Task: estimate the LDA on r2SCAN+rVV10 geometries result for a free-standing (100) film of 5 cation layers cut from cubic (Fm-3m) ZrO2 (bare, held to its symmetry) (remark: not checked against measurements).
Answer: bulk energy of the parent phase with respect to monoclinic P21/c bulk 94.9 meV per cation

Q: What does LDA on r2SCAN+rVV10 geometries give for an unsupported 8-cation-layer (101) slab cleaved from ferroelectric o-Hf0.5Zr0.5O2 (Pca21) (polar axis c, Hf and Zr in alternate planes, with 2 H2O taken up on each face per 37 Å² cell) (remark: not checked against measurements)?
A: The bulk energy of the parent phase with respect to monoclinic P21/c bulk is 43.3 meV per cation.

Q: What does HSE06 on r2SCAN+rVV10 geometries give for an unsupported 8-cation-layer (011) slab cleaved from ferroelectric o-HfO2 (Pca21) (polar axis c, with 1 × (O replaced by NH) on each face per 37 Å² cell) (remark: not checked against measurements)?
A: The bulk energy of the parent phase with respect to monoclinic P21/c bulk is 72.4 meV per cation.